DFT results

formula, symmetry, system, functional, remark, result
reaction SiCl4* → SiCl3* + Cl* on Si-terminated tetragonal WSi2(112) precovered with 9.6 CO per nm², -, 1.24 nm² cell, RPBE//rev-vdW-DF2, "the surface itself rearranges; the layer rearranges into a lower form than its reference; the layer has a lower arrangement that the search missed; the barrier may be too high, as the path starts above the reactants' lowest state; counts from the reactant's rearranged layer; the top may be too high, as its layer is in a higher form than the reactant's; the search may have missed a lower arrangement of the layer; may include a further rebuilding of the surface; the layer is metastable; the barrier may be too low, as DFT didn't follow the whole path; the reactant is unbound in this method, so this means little", activation energy from the adsorbed reactant 1.74 eV
partially F-terminated AlN(0001) (three F to every four top Al atoms), -, "C atom (bonded to 3 H and N; C-N 1.49 Å) of intact adsorbed HNMe2, coverage 1.00 per nm²", HSE06 ΔSCF on r²SCAN+rVV10 geometries, not checked against measurements; the slab has an unscreened polarization field; a bond of the surface opens, core-level C 1s binding-energy shift relative to C bonded to 3 H and N in gaseous HNMe2 0.35 eV
Ni(tmeda) adsorbed on Al-terminated Ni2Al3(10-11), -, tmeda: tetramethylethylenediamine, rev-vdW-DF2, -, "shortest interfacial Ni–Al bond, adsorbate Ni to surface Al 2.38 angstrom; longest Ni-N bond length in the adsorbate 2.20 angstrom; C–N bond length in the adsorbate 1.48 angstrom; C–C bond distance in the adsorbate 1.51 angstrom"
reaction SiH3CH3* → CH3* + SiH3* on Ni-terminated δ-Ni2Si(100) (axes b < a < c) precovered with 5.7 CO per nm², -, 1.05 nm² cell, optB88-vdW//rev-vdW-DF2, "the same calculation in rev-vdW-DF2 missed its lab check on clean surfaces' barriers; the layer rearranges into a higher form than its reference, and a lower one may exist; only an estimate, as no saddle converged; the clean surface's value is doubtful", "transition-state energy relative to that on the clean surface, both referenced to the gas phase 1.24 eV"
zinc-blende gallium phosphide, "F-43m, no. 216", "manganese substituting for gallium, charge 0, spin 2, about C3v symmetry, nucleus: Ga with 4 P at 2.33 to 2.36 Å, 3.9 Å from the atom with the most spin, mean of 6 alike", DD-PBE0 on HSE06 geometries, the isotropic part lacks core polarization, isotropic hyperfine parameter a(⁶⁹Ga) 18.4 MHz; Ga-69 dipolar hyperfine constant A_dip (A∥ = A_iso + 2A_dip) 0.96 MHz
4H-SiC, P63mc, "Cu on Si's site, 4H polytype, hexagonal (h) Si site, charge -2, 1 unpaired electron, no free-carrier scattering, 1e20 defects/cm³, averaged over directions", r²SCAN + T-matrix and Boltzmann transport, "this method missed its lab check on dopants that give free carriers; the defect's scattering is probably a little low; leaves out scattering by the defect's spin or reorientation; rough, as its electronic state depends on the k-points; sensitive to a small gap between the defect's levels", "κL (300 K, boundary MFP 20 nm) 23.1 W/(m·K); κL (300 K, boundary MFP 100 nm) 44.8 W/(m·K); κL (300 K, boundary MFP 1000 nm) 73.2 W/(m·K)"
ordinary-density a-SiO2 constructed with a bond-switching algorithm, -, "reaction Si-O + HBr → Si-Br + H-O of one molecule with one Si-O bond, at one 1.6 Å bond picked as typical, with the attacked Si bonded to 4 O, and the leaving O to 2 Si at an angle of 155° to the bond, with the molecule beside it, before it reacts", r²SCAN+rVV10, the glass is a bond-switching model, Bader charge on Si at the site of attack 3.27 e; Bader charge of the leaving oxygen -1.64 e; AIM charge on the bromine atom from the reactant molecule -0.10 e; net Bader charge on the transferring H 0.14 e
a regular In-O bond near the interface of Al2O3 on cation-terminated In0.5Ga0.5As(001), -, "0.5 Å into the amorphous Al2O3 from interface 1, the upper cation-terminated (001) face of In0.5Ga0.5As against Al2O3, total charge 0, reaction: In-O + H2O → In-OH + H-O", HISS + transition-state theory with a kT/h prefactor, one path at one site in one model; not checked against measurements, log10 of the ZPE-corrected forward rate constant in s⁻¹ at 125 °C 7.0; log10 of the ZPE-corrected forward rate constant in s⁻¹ at 400 °C 9.7